r2SCAN+SOC gives the point defect V(Mo)^{×} in MoTi3C4 (R-3m) (32 atoms per supercell) a D(E) averaged from about 0.4 eV below to about 0.4 eV above EF of 0.246 states/eV per atom.

r2SCAN gives the point defect Ba(Ca) in Pd5LaCaP2 (P4/mmm) (substituted fraction x = 1/4) a D(E) averaged from about 0.4 eV below to about 0.4 eV above EF of 0.256 states/eV per atom.

HSE06 gives Sb substituting for As (4-fold site) in Ca2Cu4GeAs3 (C222) (1 in 9) a D(E) averaged from about 0.4 eV below to about 0.4 eV above EF of 0.201 states/eV per atom.

PBEsol gives the point defect Cu(Au) in InAgAu2Y3Mg2 (Cm) (substituted fraction x = 1/6) a D(E) averaged from about 0.4 eV below to about 0.4 eV above EF of 0.673 states/eV per atom.

HSE06 predicts that the point defect Nb(Ti) in C11b PdTi2 (substituted fraction x = 1/18) has a D(E) averaged from about 0.4 eV below to about 0.4 eV above EF of 0.507 states/eV per atom.

PBEsol predicts that TiHf2N2 (C2/m) has a D(E) averaged from about 0.4 eV below to about 0.4 eV above EF of 0.453 states/eV per atom.

HSE06 predicts that Co4NbSc (F-43m) has a D(E) averaged from about 0.4 eV below to about 0.4 eV above EF of 0.727 states/eV per atom.

HSE06 gives GaAu2Zr (Fm-3m) a D(E) averaged from about 0.4 eV below to about 0.4 eV above EF of 0.271 states/eV per atom.

r2SCAN predicts that Sn3ZrS6Te2 (Cm) has a D(E) averaged from about 0.4 eV below to about 0.4 eV above EF of 0.171 states/eV per atom.

HSE06 predicts that Zr2Hf8C7N (Pm) (mid pair) has a D(E) averaged from about 0.4 eV below to about 0.4 eV above EF of 0.247 states/eV per atom.

HSE06 predicts that W5VN6 (P-6m2) has a D(E) averaged from about 0.4 eV below to about 0.4 eV above EF of 0.412 states/eV per atom.

LDA predicts that the point defect Zn(Cu) in InCuAu (I4mm) (substituted fraction x = 1/9) has a D(E) averaged from about 0.4 eV below to about 0.4 eV above EF of 0.310 states/eV per atom.